DFT results

At the r2SCAN+rVV10//rev-vdW-DF2 level, the reaction Mo(N(CH3)2)4(g) + 4 O2(g) → Mo(s) + 8 CO(g) + 12 H2(g) + 2 N2(g) (remark: this method missed its lab check, putting depositions too far uphill) shows a reaction energy (electronic) of -1.57 eV, a free energy change of the reaction at 200 °C, 1 bar of each gas of -15.34 eV, a free energy change of the reaction at 300 °C, 1 bar of each gas of -17.62 eV and a free energy change of the reaction at 400 °C, 1 bar of each gas of -19.93 eV. At the r2SCAN+rVV10//rev-vdW-DF2 level, the reaction Ru(acac)3(g) + 8 O3(g) → Ru(s) + 15 CO2(g) + 21/2 H2(g) (acac: acetylacetonate) (remark: this method missed its lab check, putting depositions too far uphill) shows a reaction energy (electronic) of -58.11 eV, a free energy change of the reaction at 200 °C, 1 bar of each gas of -69.84 eV, a free energy change of the reaction at 300 °C, 1 bar of each gas of -71.92 eV and a free energy change of the reaction at 400 °C, 1 bar of each gas of -74.02 eV. At the optB88-vdW//rev-vdW-DF2 level, the reaction Rh(acac)3(g) + 3/2 H2(g) → Rh(s) + 3 CH3CCH(g) + 3 CH2CO(g) + 3 H2O(g) (acac: acetylacetonate) (remark: this method missed its lab check, putting depositions too far uphill) shows a reaction energy (electronic) of 9.52 eV, a free energy change of the reaction at 200 °C, 1 bar of each gas of 3.42 eV, a free energy change of the reaction at 300 °C, 1 bar of each gas of 2.25 eV and a free energy change of the reaction at 400 °C, 1 bar of each gas of 1.09 eV. According to r2SCAN+rVV10//rev-vdW-DF2, the reaction Ir(CH2CHCHCH2)Cp(g) + 47/2 H2O2(g) → Ir(s) + 9 CO2(g) + 29 H2O(g) (remark: this method missed its lab check, putting depositions too far uphill) has a reaction energy (electronic) of -77.04 eV, a free energy change of the reaction at 200 °C, 1 bar of each gas of -86.13 eV, a free energy change of the reaction at 300 °C, 1 bar of each gas of -87.93 eV and a free energy change of the reaction at 400 °C, 1 bar of each gas of -89.69 eV.